First-principles data

We ran r2SCAN+SOC on the neutral silicon self-interstitial (Si_{i}) in platinum aluminum silicide PtAl4Si (space group R-3m, rhombohedral) (24-atom simulation cell, with respect to the elemental phases) (remark: doubtful) and found that its formation energy is 1.89 eV.

When Ba4GeI2Te (space group P2/m, monoclinic) is calculated with r2SCANh, the theoretical widest gap near the Fermi level is 0.545 eV and the theoretical gap between filled and empty levels is 0.545 eV.

We ran DFT (r2SCAN) on ordered InP0.5Sb0.5 (space group P-3m1, trigonal) and found that its formation energy is -0.06 eV/atom.

We ran DFT (r2SCAN) on Cd substituting for Tl in Li2TlI3 (space group P-4m2) (1 in 4) (remark: doubtful) and found that its largest spin moment on one atom is 0.591 μB.

We ran rVV10 on a two-dimensional (2D) nanosheet of zirconium vanadium sulfide Zr3VS8 (space group R-3m, rhombohedral) (layer count 1) and found that its work function is 6.09 eV.

When a neutral Mg vacancy in MgCdZn2O4 (space group Pmm2) (32-atom cell, from the pure elements) is calculated with vdW-DF-cx (remark: doubtful: it includes the strain energy of another functional's geometry), the formation energy is 8.54 eV.

When a two-dimensional (2D) nanosheet of hafnium zirconium titanium sulfide HfZrTi2S8 (space group C2/m, monoclinic) (layer count 1) is calculated with HISS, the ionization energy is 7.07 eV.

When TiPd2Zn3 (space group P4mm) is calculated with DFT-LDA, the net magnetic moment is 0.00 μB/atom.

When the orthorhombic BaS3V(010) surface (17.1 Å thick film) is calculated with DFT (PBEsol), the density of states within about 0.2 eV of the Fermi level is 0.612 states/eV per atom, the spin polarisation near the Fermi level is 71.35 % and the largest spin moment on one atom is 0.643 μB.

We ran DFT (r2SCAN) on the (110) surface of Ti3SiO (space group Cmcm) (6.0 Å film) and found that its surface energy is 2.14 J/m2.

We ran DFT (PBEsol) on the neutral titanium vacancy (V_{Ti}) (site 1 of 2) in AlGaMn2Rh2Ti2 (space group P-4m2, tetragonal) (cell size N_atoms = 32) and found that its density of states within about 0.4 eV of the Fermi level is 0.647 states/eV per atom, its spin polarisation near the Fermi level is -20.41 %, its net spin moment of the cell is 11.48 μB and its largest spin moment on one atom is 3.090 μB.

We ran r2SCAN-L on substitutional tantalum on the tungsten site (Ta_{W}) in WZn6 intermetallic (space group Fm-3m, cubic) (on 1 of 4 sublattice sites) and found that its density of states within about 0.4 eV of the Fermi level is 0.541 states/eV per atom.

We ran rMS-RPBEl on the neutral molybdenum self-interstitial (Mo_{i}) in Mo3NbS2Se6 (space group P3m1, trigonal) (36-atom simulation cell, with respect to the elemental phases) (remark: doubtful: it includes the strain energy of another functional's geometry) and found that its formation energy is 1.57 eV.

We ran DFT (r2SCAN) on Rh2Co5 (space group R-3m) and found that its formation energy is 0.03 eV/atom.

When the sodium terbium sulfide NaTbS2 (space group R-3m, rhombohedral) is calculated with HISS, the largest spin moment on one atom is 5.984 μB.

We ran revPBE0 on VMoO5 (space group P4/n) (remark: doubtful) and found that its theoretical widest gap near the Fermi level is 3.294 eV. In the lab, it shows an optical gap of 0.9 eV (direct allowed plot, lower of two edges, photoacoustic spectroscopy).

When Ti8Ru6CuAg intermetallic (space group Fmm2, orthorhombic) is calculated with DFT (r2SCAN), the density is 8.169 g/cm³, the mean distance to the nearest neighbour is 2.651 Å, the lattice constant a is 6.189 Å, the lattice constant b is 8.742 Å, the lattice constant c is 17.44 Å and the mean distance from Cu to its 8 nearest neighbours is 2.657 Å.

When a (111)-oriented film of TiRh3 intermetallic (~13 Å thick, outermost Rh replaced by Co) is calculated with DFT (r2SCAN) (remark: doubtful), the net magnetic moment is 0.31 μB/atom.

When the neutral selenium vacancy (V_{Se}) in Se2Te (space group C2, monoclinic) (cell size N_atoms = 24) is calculated with SCAN+rVV10, the theoretical widest gap near the Fermi level is 0.566 eV and the theoretical gap between filled and empty levels is 0.566 eV.

When MoCr4Pt intermetallic (space group F-43m, cubic) is calculated with BEEF-vdW, the density of states within about 0.4 eV of the Fermi level is 1.007 states/eV per atom.

When a (010) slab of Ca2Pd2Ga intermetallic (space group C2/c, monoclinic) (11.3 Å thick film) is calculated with r2SCAN+D3(BJ), the density of states within about 0.2 eV of the Fermi level is 0.462 states/eV per atom.

When Ta5WPt2 intermetallic (space group P-4m2, tetragonal) is calculated with hybrid DFT (HSE06) (remark: doubtful: it includes the strain energy of another functional's geometry), the formation energy is -0.43 eV/atom.

When a neutral Al-on-In antisite in Zn2In3AlO8 (space group R-3m) (28-atom cell, from the pure elements) is calculated with BEEF-vdW (remark: doubtful: it includes the strain energy of another functional's geometry), the formation energy is -4.09 eV.

When a neutral Co vacancy (site 2 of 3) in Co5PtAl6 (space group Cmmm) (36-atom cell) is calculated with DFT (PBEsol), the mean outward shift of the defect site's first shell of neighbours is -0.078 Å and the largest shift of a host atom is 0.106 Å.